DFT results

Q: What does r2SCAN on r2SCAN+rVV10 geometries give for a C atom (in C3H9Si; bonded to 3 H and Si; one of 3 alike) of reacted SiHMe3 (split into C3H9Si (on O) and H (on Si)) on amorphous SiO2 after drying, with 1.4 free OH/nm² and exposed, strained Si centers (adsorbate coverage of 0.69 per nm²) (remark: one small patch, and a learned potential made the glass; the surface is metastable, as it has a lower form; other products may be lower)?
A: The Bader effective charge of carbon in the ground state is -0.69 e, the Q_Bader of C (final state, incl. core-hole charge) is -1.42 e and the change in adsorbate Bader electron population from the ground state to the core-hole state (overestimates electron transfer) is 0.08.

Task: estimate the r2SCAN on r2SCAN+rVV10 geometries result for a C atom (in C4H8O; bonded to H, C and O, and to O of the surface) of reacted butanal (turned into C4H9O2 (with OH from the slab, on Ti)) on TiN(111) with a mixed O/OH termination (O:OH = 2:1) filling all sites of the next N layer (adsorbate coverage of 1.08 per nm²) (remark: an idealized termination; other products may be lower).
Answer: Bader effective charge of carbon in the ground state 0.93 e, Q_Bader of C (final state, incl. core-hole charge) -0.13 e and change in adsorbate Bader electron population from the ground state to the core-hole state (overestimates electron transfer) 0.92

Task: estimate the r2SCAN on r2SCAN+rVV10 geometries result for a C atom (in C6H16NSi; bonded to H, N and 2 C; one of 2 alike) of reacted SiH3(NiPr2) (split into C6H16NSi (on Co and Si) and H (on Co and Si)) on clean CoSi2(111) with the surface stacking sequence Si/Co/Si (adsorbate coverage of 0.91 per nm²) (remark: other products may be lower).
Answer: Bader effective charge of carbon in the ground state 0.30 e, Q_Bader of C (final state, incl. core-hole charge) -0.74 e and change in adsorbate Bader electron population from the ground state to the core-hole state (overestimates electron transfer) 0.45

Q: What does r2SCAN on r2SCAN+rVV10 geometries give for a C atom (bonded to F and 2 C, and to Ru of the surface; one of 2 alike) of intact adsorbed hexafluorobutadiene on (2×2)-O_hcp/Ru(0001) at θ_O = 0.25 (adsorbate coverage of 0.99 per nm²) (remark: at best metastable, as a reacted form is lower; a bond of the surface opens)?
A: The Bader effective charge of carbon in the ground state is 0.51 e, the Q_Bader of C (final state, incl. core-hole charge) is -0.41 e, the change in adsorbate Bader electron population from the ground state to the core-hole state (overestimates electron transfer) is 0.86 and the spread of the C 1s initial-state shifts across like atoms (highest minus lowest) is 0.22 eV.

Q: What does r2SCAN on r2SCAN+rVV10 geometries give for a C atom (in CH3; bonded to 3 H, and to Si of the surface; 1.5 Å above the adsorbate-free surface's top heavy atom) of reacted GaMe3 (split into CH3Ga (on Ni and Si) and 2 × CH3 (on Si)) on clean (010) face of orthorhombic NiSi (Pnma, shortest axis b) (adsorbate coverage of 0.89 per nm²) (remark: the thin slab distorts; the surface is metastable, as it has a lower form; other products may be lower)?
A: The Bader effective charge of carbon in the ground state is -0.71 e, the Q_Bader of C (final state, incl. core-hole charge) is -1.41 e and the change in adsorbate Bader electron population from the ground state to the core-hole state (overestimates electron transfer) is 0.44.

Task: estimate the r2SCAN on r2SCAN+rVV10 geometries result for a C atom (in C4H12N2Sn; bonded to 3 H and N; one of 4 alike) of reacted Sn(NMe2)4 (split into C4H12N2Sn (on W) and 2 × C2H6N (on W)) on bare W(110) surface (adsorbate coverage of 0.88 per nm²) (remark: other products may be lower).
Answer: Bader effective charge of carbon in the ground state 0.37 e and spread of the C 1s initial-state shifts across like atoms (highest minus lowest) 0.19 eV

Q: What does r2SCAN on r2SCAN+rVV10 geometries give for a C atom (bonded to 3 H and N; one of 8 alike) of intact adsorbed Hf(NMe2)4 on Ir(111), with a quarter layer of O in fcc hollows (2×2) (coverage 0.98 per nm²)?
A: The Bader effective charge of carbon in the ground state is 0.27 e, the Q_Bader of C (final state, incl. core-hole charge) is -0.82 e, the change in adsorbate Bader electron population from the ground state to the core-hole state (overestimates electron transfer) is 0.50 and the spread of the C 1s initial-state shifts across like atoms (highest minus lowest) is 0.41 eV.

Task: estimate the r2SCAN on r2SCAN+rVV10 geometries result for a C atom (bonded to 2 H and 2 C; 4.2 Å above the adsorbate-free surface's top heavy atom) of intact adsorbed HexSH on bare Mo(110) surface (adsorbate coverage of 0.89 per nm²) (remark: at best metastable, as a reacted form is lower; the hole is probably overscreened in this small cell; a charge-transfer final state, so the main line may lie higher).
Answer: Q_Bader of C (final state, incl. core-hole charge) -1.09 e and change in adsorbate Bader electron population from the ground state to the core-hole state (overestimates electron transfer) 0.52

Q: What does r2SCAN on r2SCAN+rVV10 geometries give for a C atom (in C5H7O; bonded to O and 2 C) of reacted acetylacetone (enol) (split into C5H7O (on Si) and OH (on Si)) on clean Si(100)-p(2×2) with buckled dimers (adsorbate coverage of 0.85 per nm²) (remark: other products may be lower; less sure, as electrons probably drifted into a level that the hole pulls down)?
A: The Q_Bader of C (final state, incl. core-hole charge) is -0.38 e and the change in adsorbate Bader electron population from the ground state to the core-hole state (overestimates electron transfer) is 0.88.

Task: estimate the r²SCAN result for C on B's site in BN in F-43m (charge -1, atom: C with 3 N at 1.48 to 1.49 Å and 1 B at 1.61 Å, part of the defect).
Answer: ground-state partial charge on carbon from Bader analysis 0.45 e

Task: estimate the r2SCAN on r2SCAN+rVV10 geometries result for a C atom (bonded to 2 H and 2 C) of intact adsorbed EtCOOH on bare Rh(111) surface (adsorbate coverage of 1.01 per nm²) (remark: the hole is probably overscreened in this small cell; a charge-transfer final state, so the main line may lie higher).
Answer: Q_Bader of C (final state, incl. core-hole charge) -1.06 e and change in adsorbate Bader electron population from the ground state to the core-hole state (overestimates electron transfer) 0.46

Q: What does r2SCAN on r2SCAN+rVV10 geometries give for a C atom (in C2H5Zn; bonded to 3 H and C) of reacted ZnEt2 (split into C2H5Zn (on N and Si) and C2H5 (on Si)) on clean β-Si3N4(0001) surface (adsorbate coverage of 0.67 per nm²) (remark: the surface is metastable, as it has a lower form; other products may be lower)?
A: The Bader effective charge of carbon in the ground state is 0.01 e, the Q_Bader of C (final state, incl. core-hole charge) is -1.09 e and the change in adsorbate Bader electron population from the ground state to the core-hole state (overestimates electron transfer) is 0.22.